DFT results

Task: estimate the PBEsol result for the strontium zinc platinum oxide SrZnPtO₄ (#10).
Answer: effective mass of electrons 1.24 m0

Task: estimate the LDA result for lithium oxide (#225) (+4.5% uniaxial strain along [111]).
Answer: effective mass of electrons 0.50 m0

Task: estimate the PBEsol result for CaSiO₂S (#99).
Answer: effective mass of electrons 0.31 m0

Q: What does vdW-DF3-opt1 give for the magnesium silver tin sulfide MgAg₂SnS₄ (#121)?
A: The effective mass of electrons is 0.11 m0.

Task: estimate the HSE06 result for MgInNO (Pmc21).
Answer: effective mass of electrons 0.20 m0

Task: estimate the r2SCAN+rVV10 result for the magnesium cadmium zinc selenide MgCdZnSe₃ (#160).
Answer: effective mass of electrons 0.15 m0

Q: What does r2SCAN give for SnBa₃S₄O (#160)?
A: The effective mass of electrons is 0.48 m0.

Task: estimate the r2SCAN result for Rb₄HI₂Cl (#65).
Answer: effective mass of electrons 0.88 m0

Q: What does rVV10 give for Tl₃La₃Se₂STe₃ (#8) (remark: doubtful)?
A: The effective mass of electrons is 1.06 m0.

Q: What does r2SCAN give for ordered Mg₀.₂₅Cd₀.₅Zn₀.₂₅Se (#8)?
A: The effective mass of electrons is 0.14 m0.

Q: What does mBJ give for SnC2N2Se2 (P-1)?
A: The effective mass of electrons is 1.45 m0.

Q: What does mBJ give for ordered CdS₀.₂Se₀.₈ (#160)?
A: The effective mass of electrons is 0.18 m0.